{"formula": "V_O + 2 N (replacing 2 O beside the vacancy) near the a-InGaZnO4/a-SiO2 interface (model no. 2)", "case": "2.3 Å deep in a-InGaZnO4, measured from interface 1", "xc": "HSE06", "remark": "one site in one model; its depth differs with its charge", "net spin magnetic moment in charge state +4 [μ_B]": 0.00}
{"formula": "In in place of one Si atom in the top plane of the Co/Si-terminated CoSi(100) surface", "xc": "rev-vdW-DF2", "remark": "this method missed its lab check on pure metals", "ΔE_seg (this site minus the equivalent site at 4.4 Å depth) [eV]": -1.91}
{"formula": "vacant O site near the interface of SiO2 on the (001) surface of Si0.75Ge0.25 strained to Si", "case": "a-SiO2 side, 2.7 Å from interface 1, site with 2 Si nearest neighbors", "xc": "TASK", "remark": "one site in one model; one charge is only metastable; not converged with the cell's size; the same calculation in HSE06 missed its lab check", "trap energy ET − EV for the +2/+1 transition, with respect to the Si0.75Ge0.25 valence band [eV]": -1.05, "trap energy ET − EV for the +2/0 transition, with respect to the Si0.75Ge0.25 valence band [eV]": -2.18}
{"formula": "Rh_4 supported on α-cristobalite SiO2(101) with Si-CH3 groups at a coverage of 4.9 nm⁻²", "case": "most stable 3D or vertical isomer", "xc": "r²SCAN+rVV10", "shortest Rh-Rh internuclear distance in the cluster [angstrom]": 2.41, "minimum distance to surface H atoms [angstrom]": 1.85, "net Bader charge of the cluster [e]": 0.09, "cluster-projected net spin moment, Hirshfeld scheme [μ_B]": 0.1, "cluster/support interaction energy with the isolated cluster kept at its adsorbed geometry (positive for attraction) [eV]": 2.04}
{"formula": "H/Si(110) surface, H-covered everywhere but the reaction site", "case": "reaction Si3H8(g) → SiH(SiH3)2* + H* (dissociative adsorption) at two bonded surface atoms (bare Si and bare Si), 1.25 nm² simulation cell", "xc": "transition-state theory on HSE06-D3(BJ)//r²SCAN+rVV10", "remark": "r2SCAN+rVV10 missed its lab check on barriers", "log10 of the number of barrier crossings per second per free site from the gas at 1 Torr, 400 °C": 3.5, "log10 of the number of barrier crossings per second per free site from the gas at 1 Torr, 600 °C": 2.9, "log10 of the number of barrier crossings per second per free site from the gas at 1 Torr, 800 °C": 2.5, "log10 of the number of barrier crossings per second per free site from the gas at 1 Torr, 1000 °C": 2.3, "base-10 logarithm of the rate constant (s⁻¹) at 400 °C, with the adsorbed state as the initial state": 10.0, "base-10 logarithm of the rate constant (s⁻¹) at 600 °C, with the adsorbed state as the initial state": 10.6}
{"formula": "the reaction MoI* + H* → Mo* + HI* on Si-terminated tetragonal MoSi2(112)", "xc": "RPBE//rev-vdW-DF2", "remark": "this method puts whole depositions too far uphill", "reaction energy relative to isolated adsorbed species, without coadsorbate interactions [eV]": 2.55}
{"formula": "vacuum-separated ZrO2 (110) slab containing 6 cation planes and constructed from the tetragonal structure (space group P42/nmc)", "case": "orientation given for a 3.6 × 3.6 × 5.2 Å bulk cell, top and bottom each with 2 × (O exchanged for 2 F) per 26 Å²", "xc": "HSE06 on r²SCAN+rVV10 geometries", "remark": "not checked against measurements; it may have no barrier to the lower form; only metastable; the k-mesh can miss a band edge", "higher of the two faces' vacuum levels minus the valence band edge energy [eV]": 8.85, "ionisation potential referenced to the lower of the two faces' vacuum levels [eV]": 8.73, "electron affinity (EA) at the higher-vacuum-level face [eV]": 3.09, "electron affinity (E_vac − EC), lower-E_vac surface [eV]": 2.97, "computed band-gap energy (counting any surface states) [eV]": 5.76}
{"formula": "bare (0001) face of ruthenium", "case": "reaction Ru(chd)(CO)3 → Ru(chd)(CO)3* (between the inhibitors; Ru(chd)(CO)3 = tricarbonyl(1,3-cyclohexadiene)ruthenium) at a full inhibitor layer of (dimethylamino)trimethylsilane (bound by SiMe3(NMe2) → SiC5H14N* + ½ H2; 1.9 per nm²), 1.57 nm² periodic slab model", "xc": "r²SCAN+rVV10", "remark": "not checked against measurements; the inhibitors move aside, over an unknown barrier; the top may be a constrained point on the way into the layer", "apparent activation energy relative to the separated reactants [eV]": -0.50, "activation energy from the adsorbed state [eV]": 0.01}